Q: What does transition-state theory on r2SCAN+rVV10 (no better than guessing on published processes) give for the initial uptake of bis(acetylacetonato)dicarbonylruthenium with no inhibitor on amorphous Si3N4 (4.3 NH2 and 4.3 NH per nm²) relative to amorphous SiO2 (4.1 OH per nm²) (at 10 Pa precursor) (remark: this method missed its lab check on sticking probabilities; first steps on ideal surfaces, not a film's selectivity; one patch of a glass that a learned potential made; the limits are for a further step that takes 1 s or no time; the slab has a lower form; this approach missed its lab check on selectivity; uptake on Si3N4 may be too low; uptake on SiO2 is rough)?
A: The log₁₀ of uptake rate on Si3N4 over SiO2 (lower limit, 150 °C) is -8.5 and the upper bound on log10(r_Si3N4/r_SiO2) at 150 °C is -3.4.